Calculated properties

Ca₂CrNbO₆ [P2₁/c]; a search for hops corrected in HSE06 (with a learned potential, which alone relaxed some or all structures); HSE06-calculated migration energy Em of Cu_i along the easiest route: 0.628 eV